Computed values

We ran Hartree-Fock on ordered CdSn₀.₂₅Ge₀.₇₅As₂ (space group C2, no. 5) (remark: doubtful: it includes the strain energy of another functional's geometry) and found that its mixing enthalpy with respect to I4̄2d CdSnAs₂ and I4̄2d CdGeAs₂ is 6.043 meV/atom.